Computed values

strained W–4Re (glide component −1%) / VASP (PBE) with frozen cores (remark: counted from the easy core) / hard-core energy: 151 meV per b
unstrained W-4Os alloy / PBE in a virtual crystal (remark: counted from the easy core) / hard-core energy: 121 meV per b